First-principles data

Ca3MgF8 (Immm) (constrained to the MgCd3F8 lattice) was studied in DD-RSH-CAM, where its calculated electronic band gap equals 13.60 eV.

Within HSE06, LaYCu2Ga6 (Amm2) is found to have a calculated electronic band gap of 0.00 eV.

Within PBEsol, rhombohedral Al4C3 (R-3m) (-1% uniaxial strain along [1-100]) is found to have a calculated electronic band gap of 1.12 eV. As measured, unstrained Al4C3 (R-3m) has a band gap of 3.0 eV (approximate value).

Within DD-RSH-CAM, Rb3TeH (Pm-3m) is found to have a calculated electronic band gap of 4.43 eV.

ZnScAlSe3Te (P1) was studied in evGW@r2SCAN, where its calculated electronic band gap equals 3.13 eV.

Hg4SSe3 (Cm) (on the lattice of Cd4SSe3) was studied in revM11, where its calculated electronic band gap equals 3.95 eV.

ScRh3B2 (P6/mmm) was studied in optB88-vdW, where its calculated electronic band gap equals 0.00 eV.

4Hb-tantalum disulfide (P6_3/mmc) ((0001) in-plane biaxial strain of +1%) was studied in rVV10, where its calculated electronic band gap equals 0.00 eV.

ScInAl2N4 (C2/m) was studied in HSE03, where its calculated electronic band gap equals 2.96 eV.

MgCu2GeSe4 (I-42m) was studied in AM05 (remark: doubtful: the gap is so narrow that the bands may be crossed or inverted), where its calculated electronic band gap equals 0.03 eV.

Within HSE06, SrMgIn2Al (I-4m2) is found to have a calculated electronic band gap of 0.00 eV.

Within B1WC, BaAs2B2O7 (R32) is found to have a calculated electronic band gap of 4.98 eV.

Sc2ZnAl3 (R-3m) ((0001) in-plane biaxial strain of +1.5%) was studied in r2SCAN-L, where its calculated electronic band gap equals 0.00 eV.

SbSeCl (P3m1) was studied in rMGGAC, where its calculated electronic band gap equals 1.53 eV.

SrPbMgO2ICl (Cm) (on the lattice of SrPbCdO2ICl) was studied in MGGAC, where its calculated electronic band gap equals 3.55 eV.

SrZn2PtGe (I4mm) (on the lattice of SrMg2PtGe) was studied in HSE06, where its calculated electronic band gap equals 0.00 eV.

NaLa2TlTe4 (P2/m) was studied in B3LYP, where its calculated electronic band gap equals 2.36 eV.

Within HSE06, BaMg2O3 (Immm) (-1.5% biaxial strain in the (010) plane) is found to have a calculated electronic band gap of 4.72 eV.

Within r2SCAN+SOC, Li2BeSnS4 (I-4) (constrained to the Li2BeSnSe4 lattice) is found to have a calculated electronic band gap of 2.75 eV.

Within LDA, In2CoNiSb2 (R3m) (-1% biaxial strain in the (10-10) plane) is found to have a calculated electronic band gap of 0.00 eV.

Within HSE06, KLiBe2Bi2 (P-3m1) is found to have a calculated electronic band gap of 0.97 eV.

In2STe2 (Imm2) was studied in M11, where its calculated electronic band gap equals 5.98 eV.

YInOSe2 (P4/nmm) was studied in HSE06, where its calculated electronic band gap equals 1.66 eV.

Within HSE06, CaCdV2O7 (C2) is found to have a calculated electronic band gap of 4.43 eV.